DFT results

When a neutral niobium monovacancy (V_Nb) in tetragonal NbTaO4 (I41/a) is calculated with r2SCAN meta-GGA, the total magnetic moment difference (cell with one vacancy minus perfect cell) is 0.00 Bohr magnetons. When a neutral selenium monovacancy (V_Se) in tetragonal BeAg2GeSe4 (I-4) is calculated with r²SCAN+rVV10, the total magnetic moment difference (cell with one vacancy minus perfect cell) is 0.00 Bohr magnetons. We ran r2SCAN meta-GGA on a neutral nitrogen monovacancy (V_N) in hexagonal ZnTi4N2 (P63/mmc) and found that its total magnetic moment difference (cell with one vacancy minus perfect cell) is 1.97 Bohr magnetons. We ran r²SCAN+D4 on a neutral Se vacancy in GaSe2 (P-1) and found that its total magnetic moment difference (cell with one vacancy minus perfect cell) is 0.00 Bohr magnetons. When a neutral bismuth monovacancy (V_Bi) in paraguanajuatite (bismuth selenide) is calculated with r²SCAN+rVV10, the total magnetic moment difference (cell with one vacancy minus perfect cell) is 0.00 Bohr magnetons. We ran r2SCAN meta-GGA on a neutral O vacancy in BaTi4O6 (P4/mmm) and found that its total magnetic moment difference (cell with one vacancy minus perfect cell) is -2.37 Bohr magnetons. When a neutral tellurium monovacancy (V_Te) in tetragonal ZnTl2GeTe4 (I-42m) is calculated with r²SCAN+rVV10, the total magnetic moment difference (cell with one vacancy minus perfect cell) is 0.00 Bohr magnetons. When a neutral nitrogen monovacancy (V_N) in tetragonal PtCa2N2 (I4/mmm) is calculated with r²SCAN+rVV10, the total magnetic moment difference (cell with one vacancy minus perfect cell) is 2.95 Bohr magnetons.